Simulation summary

G0W0@ωB97X-D3(BJ)//ωB97X-D3(BJ) run on gaseous GaCl(OH2), name: aquachlorogallium (remark: not checked against measurements) finished: binding energy of occupied level 8 counted down from the HOMO, degenerate levels counted once = 26.1 eV, binding energy of occupied level 9 counted down from the HOMO, degenerate levels counted once = 26.4 eV, binding energy of occupied level 10 counted down from the HOMO, degenerate levels counted once = 33.2 eV
rev-vdW-DF2 run on clean Ta(110), ordered monolayer of the alkyne C6H10 (R-C≡CH → RCC* + ½ H2, R = butyl), molecular coverage 4.35 nm⁻², 1 per periodic cell (remark: not checked against measurements) finished: ΔE_rxn per molecule (vs uncoated surface + gas, negative if favourable) = -4.23 eV, ΔE_rxn per unit area (vs uncoated surface + gas, negative if exothermic) = -18.4 eV/nm², work function of the unfunctionalized surface = 5.03 eV
LC-ωPBE-D3(BJ)/SMD//B3LYP-D4 run on wet-chemical oxidation of the silicon–germanium bond in Si(GeH3)(SiH3)(OH)–GeH3 (SiGe cluster model) by aqueous peracetic acid, 1 M etchant plus 3 more explicit water molecules, one-step oxidation channel, not the lowest channel identified (remark: this method missed its lab check; a structure keeps a stray imaginary mode; ωB97M-V's barriers for Ge and SiGe are far above those from measured etch rates) finished: Gibbs energy of activation at 25 °C taken as the largest increase from the reactants or any preceding minimum = 114.4 kJ/mol
DFT (r2SCAN) run on Zn-doped Ge (Fd-3m, 3.4×10²⁰ cm⁻³, 0.781 at.% substitutional Zn), regularly spaced neutral dopants, constrained to the pristine r2SCAN cell, no SO coupling, CBM assigned to the L point (remark: the same calculation in HSE06 missed its lab check) finished: absorption-edge blueshift for the pristine host with as many holes and a uniform compensating background = 0.634 eV, m*h,opt of the undoped host at matched carrier density with jellium compensation = 0.288 m_e, bare plasma frequency ωp of the pristine host at equal hole density in a uniform neutralising background = 1.81 eV
r²SCAN+rVV10 run on (100)-(2×1) Si0.5Ge0.5 with one Cl on each dimer atom, etch step (*Ge)2(*GeCl)SiCl + Cl(g) → (*Ge)(*GeCl)SiCl2 + *Ge• (Cl• breaking the Si-Ge back bond, from the Si side), initial first coordination shell of one Si: Cl at 2.04 Å and Ge at 2.38, 2.39, 2.46 Å, in-plane cell area 1.22 nm² (remark: one random arrangement of the alloy; without the halogen atom's spin-orbit coupling) finished: zero-point energy contribution to the adsorption energy prior to reaction = 0.01 eV
DFT (r2SCAN) run on Mo in Im-3m, (100) cleavage with Au replacing Mo atoms at the fracture plane, Γ_Au = 2.52 nm⁻² (1 per 4 primitive 2D cells), cell charge q = 0, cleaved between atomic planes spaced by 1.58 Å (remark: r2SCAN probably overstates the clean faces' magnetism) finished: unrelaxed separation energy at an opening displacement of 0.25 Å = 0.347 J m-2, unrelaxed separation energy at an opening displacement of 0.45 Å = 0.954 J m-2, unrelaxed separation energy at an opening displacement of 0.65 Å = 1.675 J m-2, unrelaxed separation energy at an opening displacement of 0.9 Å = 2.571 J m-2, unrelaxed separation energy at an opening displacement of 1.4 Å = 4.055 J m-2, unrelaxed separation energy at an opening displacement of 2.2 Å = 5.401 J m-2
rev-vdW-DF2 run on the reaction (CH3)2NNH2* → CH3N(CH2)NH2* + H* on Ir(111) precovered with 1.9 (Cp) per nm², 1.61 nm² cell (remark: this method missed its lab check on clean surfaces' barriers; the layer has a lower arrangement that the search missed; the clean surface's cell may differ in width) finished: transition-state energy relative to that on the clean surface, both referenced to the gas phase = 0.53 eV
rev-vdW-DF2 run on Rh(CH2CHCH2)(CO)2* + O* → Rh(CH2CHCH2)(CO)* + CO2* on Rh(211) (7.5 O/nm² precoverage), in-plane cell area 1.07 nm² (remark: the layer rearranges into a higher form than its reference, and a lower one may exist; the barrier may be too low, as DFT didn't follow the whole path; DFT didn't follow the whole path) finished: breaking Rh-O bond distance at the TS = 2.36 Å, carbon-oxygen distance in the activated complex (bond being formed) = 1.92 Å, ν‡ (magnitude of the imaginary frequency, fixed slab) = 383 cm-1, Bader charge on the adsorbate in the transition state (net) = -0.59 e, ΔE_ZPE‡ for the forward reaction = -0.04 eV
PBEsol on HSE06 geometries run on sinoite (N2OSi2), O_N–C_N, charge +1, spin 1/2, about C1 symmetry, nucleus: Si with 1 O at 1.61 Å, 2 N at 1.72 to 1.73 Å and 1 C at 1.81 Å, 1.81 Å from the atom with the most spin (remark: the isotropic part lacks core polarization) finished: ²⁹Si isotropic hf coupling (Axx + Ayy + Azz)/3 = 26.5 MHz, anisotropic part b of the silicon-29 hyperfine interaction (where A∥ = a + 2b) = -0.92 MHz
DFT (r2SCAN) run on monoclinic ZrO2 in P21/c, Al on Zr's site next to Y on Zr's site, charge -2 (remark: such values missed their lab check, which had only other elements) finished: defect-induced change in the 3d binding energy of one zirconium atom 2.9 Å from the center of the defect (initial-state model, relative to the perfect crystal) = -0.66 eV, defect-induced change in the 3d binding energy of one zirconium atom 3.0 Å from the center of the defect (initial-state model, relative to the perfect crystal) = -0.40 eV
DFT (r2SCAN) run on La at the Ti site in amorphous HfO2 and amorphous SiO2 between TiN(001) electrodes with 1.7 additional O per nm², interface 1 (electrode/a-HfO2), 0.6 Å from the electrode's outer plane, site bound to 5 N + 1 O, 8.6×10¹³ /cm² (remark: one site in one model) finished: length of the shortest bond formed by the La atom, with N = 2.310 Å, net Bader charge of the La atom = 1.81 e
PBEsol on HSE06 geometries run on ferroelectric orthorhombic HfO2, Sr_Hf–Sr_Hf, charge 0, spin 1, about C1 symmetry, nucleus: Sr with 8 O at 2.32 to 3.02 Å, part of the defect, 2.32 Å from the atom with the most spin (remark: the electron may be partly the host's own; the isotropic part lacks core polarization) finished: strontium-87 Fermi-contact hyperfine coupling = -7.80 MHz, axial hyperfine constant b(⁸⁷Sr) (with A∥ = a + 2b) = -3.49 MHz